At the rev-vdW-DF2 level, AlBN2 (P-6m2) shows a formation enthalpy of -0.53 eV atom⁻¹. According to PW91, ZrSSe (P3m1) (remark: doubtful: it includes the strain energy of another functional's geometry) has a formation enthalpy of -1.48 eV atom⁻¹. At the SCAN level, W₂Si₃C₅ (R3m) (remark: doubtful: it includes the strain energy of another functional's geometry) shows a formation enthalpy of 0.11 eV atom⁻¹. According to SevenNet-l3i5 (machine-learned potential), Ba₂AlTaO₆ (Fm3̄m) has a formation enthalpy of -2.99 eV atom⁻¹. According to rev-vdW-DF2, HfNbVSi6 (P2) has a formation enthalpy of -0.44 eV atom⁻¹. According to PBE, Al₂B₂N₃As (Amm2) has a formation enthalpy of -0.31 eV atom⁻¹. According to PBE, CaZn5O6 (P31m) has a formation enthalpy of -1.67 eV atom⁻¹. According to PBE+U, ThMn12-type GdTiFe₁₁ (Imm2) has a formation enthalpy of -0.07 eV atom⁻¹. According to r2SCAN+SOC, a 2D slab of GaSe has a formation enthalpy of -0.68 eV atom⁻¹. At the r2SCAN+rVV10 level, Al2B4N5As (Cm) (remark: doubtful: the cells may differ in a second way, such as a distortion that only some of them made, so their differences needn't come from the stated change) shows a formation enthalpy of -0.74 eV atom⁻¹. When ZnSe (F-43m) is measured, the formation enthalpy is -39.1 kcal/mol, or -0.848 eV/atom (stilleite, 298 K). At the PET-OMat-S+D3(BJ) (machine-learned potential) level, cubic ZnSe shows a formation enthalpy of -0.66 eV atom⁻¹. At the r2SCAN level, SnGe2SiO8 (Pmmm) shows a formation enthalpy of -2.05 eV atom⁻¹. According to LDA, WMo₃Se₄Te₄ (Pm) (remark: doubtful: it includes the strain energy of another functional's geometry) has a formation enthalpy of -0.45 eV atom⁻¹. According to PET-OMat-S (machine-learned potential), In₃Ge (Fm3̄m) has a formation enthalpy of 0.11 eV atom⁻¹. At the LAK level, NiPd (P3̄m1) shows a formation enthalpy of 0.10 eV atom⁻¹. At the optB88-vdW level, ZrTiVN₃ (P3̄m1) (P3̄m1-type order, 0% pairs of dissimilar atoms) (remark: doubtful: it includes the strain energy of another functional's geometry) shows a formation enthalpy of -1.64 eV atom⁻¹.